First-principles data

La4CO2S in P2/m, #10 | r2SCAN | interband ε2 (3 eV): 2.7 | interband ε2 (5 eV): 4.2
Mg4Ag5In in P4/mmm, #123 | r2SCAN | interband ε2 (0.5 eV): 87 | interband ε2 (0.75 eV): 26 | interband ε2 (1 eV): 14 | interband ε2 (1.25 eV): 13 | interband ε2 (1.5 eV): 17 | interband ε2 (2 eV): 21
BaLaPd2 in P21/m, #11 | r2SCAN | interband ε2 (0.5 eV): 31 | interband ε2 (0.75 eV): 19 | interband ε2 (1 eV): 14 | interband ε2 (1.25 eV): 19 | interband ε2 (1.5 eV): 15 | interband ε2 (2 eV): 13
BaCu3Si2 in C2/m, #12 | r2SCAN | interband ε2 (0.5 eV): 49 | interband ε2 (0.75 eV): 29 | interband ε2 (1 eV): 26 | interband ε2 (1.25 eV): 20 | interband ε2 (1.5 eV): 20 | interband ε2 (2 eV): 13
Ca4Pt2AgAu in R-3m | r2SCAN | interband ε2 (3 eV): 7.2 | interband ε2 (5 eV): 4.0
Sr2Ir4GeAs3 in P-4m2, #115 | r2SCAN | interband ε2 (0.5 eV): 50 | interband ε2 (0.75 eV): 47 | interband ε2 (1 eV): 37 | interband ε2 (1.25 eV): 32 | interband ε2 (1.5 eV): 21 | interband ε2 (2 eV): 12
SrCa2Pd7Pt2 in R-3m, #166 | r2SCAN | interband ε2 (3 eV): 9.9 | interband ε2 (5 eV): 5.2
NdNiAl4 in Cmcm, #63 | r2SCAN | interband ε2 (3 eV): 18 | interband ε2 (5 eV): 9.1
MgAg6In in Amm2, #38 | r2SCAN | interband ε2 (0.5 eV): 94 | interband ε2 (0.75 eV): 52 | interband ε2 (1 eV): 34 | interband ε2 (1.25 eV): 17 | interband ε2 (1.5 eV): 10 | interband ε2 (2 eV): 5.7
Y3NiPd in C2/m, #12 | r2SCAN | interband ε2 (0.5 eV): 80 | interband ε2 (0.75 eV): 50 | interband ε2 (1 eV): 35 | interband ε2 (1.25 eV): 29 | interband ε2 (1.5 eV): 22 | interband ε2 (2 eV): 17
CaIrB in Cmce, #64 | r2SCAN | interband ε2 (3 eV): 9.3 | interband ε2 (5 eV): 4.8
Y2Cu3Zn5 in P-4m2, #115 | r2SCAN | interband ε2 (3 eV): 7.4 | interband ε2 (5 eV): 6.8
Ca2SbO2Se2 in C2/m | r2SCAN | interband ε2 (3 eV): 3.0 | interband ε2 (5 eV): 8.1
TiCoAl2 in Cmcm, #63 | r2SCAN | interband ε2 (0.5 eV): 34 | interband ε2 (0.75 eV): 46 | interband ε2 (1 eV): 29 | interband ε2 (1.25 eV): 24 | interband ε2 (1.5 eV): 21 | interband ε2 (2 eV): 18
PuS (plutonium monosulfide) in R-3m, #166 | r2SCAN | interband ε2 (0.5 eV): 16 | interband ε2 (0.75 eV): 35 | interband ε2 (1 eV): 30 | interband ε2 (1.25 eV): 32 | interband ε2 (1.5 eV): 18 | interband ε2 (2 eV): 13
LiPtIn2 in Fm-3m, #225 | r2SCAN | interband ε2 (3 eV): 15 | interband ε2 (5 eV): 6.8